Computed values

formula & symmetry & system & experimental value & method & result \\
\hline
GdCo2Ni2B & Cmm2 & - & - & r2SCAN meta-GGA & density 9.07 g/cm³; energy above competing phases 60 meV/atom; cohesive energy 5.11 eV/atom; states at Fermi level 0.78 per eV per atom \\
Ba2S3 & I41md & - & density 4.13 g/cm³ (single crystal, X-ray density, X-ray diffraction) & r2SCAN meta-GGA & density 4.22 g/cm³; energy above competing phases 49 meV/atom; cohesive energy 4.51 eV/atom \\
delafossite YCuO2 & R-3m & - & - & r2SCAN meta-GGA & density 5.00 g/cm³; energy above competing phases 21 meV/atom; cohesive energy 6.00 eV/atom \\
sulvanite-type Cu3TaTe4 & - & - & - & r²SCAN+rVV10 & density 7.12 g/cm³; energy above competing phases -70 meV/atom; cohesive energy 4.14 eV/atom \\
RbCaF3 & Pm-3m & - & density 3.429 g/cm³ (cubic perovskite, 298 K, X-ray density) & r2SCAN meta-GGA & density 3.44 g/cm³; energy above competing phases -7 meV/atom; cohesive energy 4.81 eV/atom \\
zinc-blende HgSe & - & - & density 8.21 g/cm³ (cubic, 298 K), cohesive energy 344 kJ/mol (heats of formation) & r²SCAN+rVV10 & density 8.00 g/cm³; energy above competing phases 24 meV/atom; cohesive energy 1.95 eV/atom; states at Fermi level 0.01 per eV per atom \\
HfTaNb14 & Cmmm & - & - & r2SCAN meta-GGA & density 9.44 g/cm³; energy above competing phases 19 meV/atom; cohesive energy 6.51 eV/atom; states at Fermi level 1.40 per eV per atom \\
NaFeAlH6 & F-43m & - & - & r2SCAN meta-GGA & density 3.03 g/cm³; energy above competing phases 127 meV/atom; cohesive energy 2.67 eV/atom \\
LiNO3 & R-3c & - & density 2.37 g/cm³ & r2SCAN meta-GGA & density 2.42 g/cm³; energy above competing phases -268 meV/atom; cohesive energy 4.01 eV/atom \\
NdMnSi & P4/nmm & - & - & r2SCAN meta-GGA & density 5.99 g/cm³; energy above competing phases -45 meV/atom; states at Fermi level 0.29 per eV per atom \\
Ti5Sn3 & P6_3/mcm & - & - & r2SCAN meta-GGA & density 6.51 g/cm³; energy above competing phases -1 meV/atom; cohesive energy 4.54 eV/atom; states at Fermi level 0.67 per eV per atom \\
KCo2Se3 & Cmcm & - & - & r2SCAN meta-GGA & density 4.38 g/cm³; energy above competing phases 44 meV/atom; cohesive energy 3.56 eV/atom; states at Fermi level 0.18 per eV per atom \\
CrAl4 & Im-3m & - & - & r2SCAN meta-GGA & density 2.93 g/cm³; energy above competing phases 216 meV/atom; cohesive energy 3.52 eV/atom \\
KBaAlH6 & F-43m & - & - & r2SCAN meta-GGA & density 2.83 g/cm³; cohesive energy 2.74 eV/atom \\
GdZnSn & P6_3/mmc & - & - & r2SCAN meta-GGA & density 8.01 g/cm³; cohesive energy 3.51 eV/atom; states at Fermi level 0.498 per eV per atom \\
ZrMn6Si6 & P6/mmm & - & - & r2SCAN meta-GGA & density 5.80 g/cm³; energy above competing phases 3 meV/atom; cohesive energy 4.52 eV/atom; states at Fermi level 0.23 per eV per atom \\
β′-Mg9Si5 & - & - & - & r2SCAN meta-GGA & density 2.20 g/cm³; energy above competing phases 70 meV/atom; cohesive energy 2.89 eV/atom \\
BaGdSb & I4/mmm & - & - & r2SCAN meta-GGA & density 6.27 g/cm³; energy above competing phases 18 meV/atom; cohesive energy 3.92 eV/atom; states at Fermi level 0.72 per eV per atom \\
Fe3Ni & P4/mmm & - & - & r2SCAN meta-GGA & density 8.11 g/cm³; energy above competing phases 25 meV/atom; cohesive energy 4.70 eV/atom; states at Fermi level 0.56 per eV per atom \\
BaTiN2 & P4/nmm & - & - & r2SCAN meta-GGA & density 5.55 g/cm³; energy above competing phases -117 meV/atom; cohesive energy 5.60 eV/atom \\
LaRuSi3 & I4mm & - & - & r2SCAN meta-GGA & density 5.95 g/cm³; energy above competing phases 5 meV/atom; cohesive energy 5.57 eV/atom; states at Fermi level 0.37 per eV per atom \\
roquesite (CuInS2) & - & - & density 4.75 g/cm³ (chalcopyrite) & r²SCAN+rVV10 & density 4.81 g/cm³; energy above competing phases -33 meV/atom; cohesive energy 3.87 eV/atom \\
GeSb4Se4 & P-3m1 & - & - & r²SCAN+rVV10 & density 5.93 g/cm³; energy above competing phases 35 meV/atom; cohesive energy 3.06 eV/atom; states at Fermi level 0.01 per eV per atom \\
ordered ScSe0.5S0.5 & R3m & - & - & r2SCAN meta-GGA & density 4.39 g/cm³; energy above competing phases 39 meV/atom; cohesive energy 5.36 eV/atom; states at Fermi level 0.14 per eV per atom \\
La2SiO2 & I4/mmm & non-spin-polarized & - & r2SCAN meta-GGA & density 5.04 g/cm³; cohesive energy 6.12 eV/atom; states at Fermi level 0.671 per eV per atom \\
Cu8Ag & I4/mmm & - & - & r2SCAN meta-GGA & density 9.39 g/cm³; energy above competing phases 52 meV/atom; cohesive energy 3.73 eV/atom; states at Fermi level 0.29 per eV per atom \\
YCr2B6 & Immm & - & - & r2SCAN meta-GGA & density 5.17 g/cm³; energy above competing phases 33 meV/atom; cohesive energy 5.91 eV/atom; states at Fermi level 0.33 per eV per atom \\
Cu9(PO4)8 & P-1 & - & - & r²SCAN+U & density 3.79 g/cm³; energy above competing phases 130 meV/atom \\
CaHoV2O6 & Pc & - & - & HSE06 hybrid DFT & density 6.15 g/cm³; energy above competing phases 10 meV/atom \\
Fe3Zn4 & I4/mmm & - & - & r2SCAN meta-GGA & density 7.81 g/cm³; energy above competing phases 61 meV/atom; cohesive energy 2.80 eV/atom; states at Fermi level 0.49 per eV per atom \\
Mn2CrSbO6 & R3 & - & - & r²SCAN+U & density 5.55 g/cm³; energy above competing phases -2 meV/atom \\
Ca3SbN & Pm-3m & - & - & r²SCAN+rVV10 & density 3.78 g/cm³; energy above competing phases -136 meV/atom; cohesive energy 4.18 eV/atom \\